Within r2SCAN+rVV10//rev-vdW-DF2, MoO₂Cl₂ adsorbed on Mo(110) already carrying 6.2 O adatoms per square nanometre (slab cell with a surface area of 1.12 nm²) (remark: the same calculation in rev-vdW-DF2 missed its lab check on clean surfaces; the layer rearranges into a higher form than its reference, and a lower one may exist; an adsorbed state may be short-lived; it may split as it lands) is found to have an adsorption energy ΔE_ads (exothermic negative) of -4.43 eV and a change in adsorbate binding energy from the clean surface (positive = weakened, negative = strengthened) of 1.14 eV.
Within r2SCAN+rVV10, HCHO adsorbed on the fluorinated α-Al₂O₃(0001) surface with a bridging F density of 15.3 nm⁻² (undissociated, 0.73 molecules/nm²) (remark: not checked against measurements) is found to have an adsorbate binding energy Eb (more negative = stronger binding) of -0.20 eV.
HCOOH adsorbed on Ir(111) precovered with 11.6 F per nm² (1.03 nm² cell) was studied in optB88-vdW//rev-vdW-DF2 (remark: the same calculation in rev-vdW-DF2 missed its lab check on clean surfaces), where its adsorption energy ΔE_ads (exothermic negative) equals -1.80 eV and its change in adsorbate binding energy from the clean surface (positive = weakened, negative = strengthened) equals -1.04 eV.
Within r2SCAN+rVV10, pyridine adsorbed on hydroxylated anatase TiO2(001), with 4.7 terminal OH per nm² (undissociated, 0.78 molecules/nm²) (remark: not checked against measurements; the real surface's reconstruction is left out) is found to have an adsorbate binding energy Eb (more negative = stronger binding) of -1.03 eV.
Within RPBE//rev-vdW-DF2, Ir(EtCp)(cod) adsorbed on Al/Ir-terminated IrAl(110) precovered with 4.5 Al per nm² (1.79 nm² cell, cod: 1,5-cyclooctadiene) (remark: the same calculation in rev-vdW-DF2 missed its lab check on clean surfaces) is found to have an adsorption energy ΔE_ads (exothermic negative) of -1.26 eV.
CH₃ on Si₀.₅Ge₀.₅(100)-(2×1):H, one H on every dimer atom (undissociated, 0.82 molecules/nm²) was studied in HSE06-D3//r2SCAN+rVV10 (remark: not checked against measurements; one random arrangement of the alloy; at best metastable, as a reacted form is lower in r2SCAN+rVV10; a bond of the surface opens), where its adsorbate binding energy Eb (more negative = stronger binding) equals -1.35 eV.
Within r2SCAN+rVV10, RuCp2 adsorbed on bare amorphous InGaZnO4 (undissociated, 0.86 molecules/nm²) (remark: not checked against measurements; one small patch, and a learned potential made the glass; a bond of the surface opens) is found to have an adsorbate binding energy Eb (more negative = stronger binding) of -1.81 eV.
AlMe2Cl adsorbed on bare β-Si3N4(0001) (undissociated, 0.67 molecules/nm²) was studied in RPA+rSE@PBEsol//r2SCAN+rVV10 (remark: not checked against measurements; counts from the monomer, though the vapour can be largely dimers; the surface is metastable, as it has a lower form; at best metastable, as a reacted form is lower in r2SCAN+rVV10), where its adsorbate binding energy Eb (more negative = stronger binding) equals -3.93 eV.
Within HSE06-D3//r2SCAN+rVV10, NEt3 adsorbed on Si(100)-(2×1), with one OH and one H on each dimer, and every OH on the same side of the row (undissociated, 0.85 molecules/nm²) (remark: not checked against measurements) is found to have an adsorbate binding energy Eb (more negative = stronger binding) of -0.89 eV.
Within RPBE-D3//r2SCAN+rVV10, BF₃ on free-standing monolayer MoS₂ with 1/16 of the top-layer S atoms removed (undissociated, 0.72 molecules/nm²) (remark: not checked against measurements) is found to have an adsorbate binding energy Eb (more negative = stronger binding) of -0.19 eV.
Within RPBE-D3//r2SCAN+rVV10, CO₂ adsorbed on α-cristobalite SiO₂(101) with 4.9 Si-CH₃ per nm² (undissociated, 0.61 molecules/nm²) (remark: not checked against measurements; at best metastable, as a reacted form is lower in r2SCAN+rVV10) is found to have an adsorbate binding energy Eb (more negative = stronger binding) of -0.23 eV.
dicobalt hexacarbonyl tert-butylacetylene adsorbed on AlN(0001), with NH2 on three in four of the top Al atoms and NH3 on the rest (undissociated, 1.00 molecules/nm²) was studied in rev-vdW-DF2//r2SCAN+rVV10 (remark: not checked against measurements; the slab has an unscreened polarization field), where its adsorbate binding energy Eb (more negative = stronger binding) equals -0.84 eV.
Within RPBE//rev-vdW-DF2, Ru(PhEt)(chd) adsorbed on Ru(0001) precovered with 3.8 NH per nm² (1.59 nm² cell, PhEt: ethylbenzene, chd: 1,3-cyclohexadiene) (remark: the same calculation in rev-vdW-DF2 missed its lab check on clean surfaces) is found to have an adsorption energy ΔE_ads (exothermic negative) of 1.11 eV and a change in adsorbate binding energy from the clean surface (positive = weakened, negative = strengthened) of 0.72 eV.
SO₂ on hydroxylated monoclinic ZrO₂(1̄11) with 4.5 bridging OH per nm² (undissociated, 0.75 molecules/nm²) was studied in ωB97M-V//r2SCAN+rVV10 (remark: not checked against measurements; a bond of the surface opens), where its adsorbate binding energy Eb (more negative = stronger binding) equals -1.94 eV.
Within rev-vdW-DF2, Si-terminated TiSi(210) (lattice constants b < c < a) with adsorbed CH₂NH (remark: this method missed its lab check) is found to have an adsorption energy ΔE_ads (exothermic negative) of -1.69 eV and a formation energy E_f with respect to gaseous CH₄, NH₃ and H₂ of 0.71 eV.
Within r2SCAN+rVV10, SiH2Cl2 adsorbed on bare bixbyite In2O3(111) (coverage 0.56 per nm², intact) (remark: not checked against measurements; at best metastable, as a reacted form is lower in r2SCAN+rVV10) is found to have an adsorbate binding energy Eb (more negative = stronger binding) of -0.99 eV.